First-principles data

Q: What does HSE06 give for an In dangling bond (backed by two P and one O) with Si in place of the In near the interface of Al2O3 on In-terminated InP(001) (0.4 Å into the InP from interface 1, the upper cation-terminated (001) face of InP against Al2O3) (remark: one site in one model; shallow levels aren't counted; the defect moves or rebonds away from this site)?
A: The stable defect charge at E_F − E_V = 0, with E_V that of InP is 2 e and the lowest-energy charge state with the Fermi level at the InP CBM is 0.00 e.